Simulation summary

Compound	Symmetry	System	Method	Result
Ga3Sc4Ge	Pmm2	point defect Si_Ga (site 1 of 3), 1 out of 12	r²SCAN	lattice constant a 3.820 Å; lattice constant b 4.052 Å; lattice constant c 10.12 Å; mean distance from the doped site to its 9 nearest neighbours 2.783 Å; change in volume per atom -0.551 %
Cd3Zn2S5	Cm	-	r²SCAN	lattice constant a 6.931 Å; lattice constant b 4.001 Å; lattice constant c 16.73 Å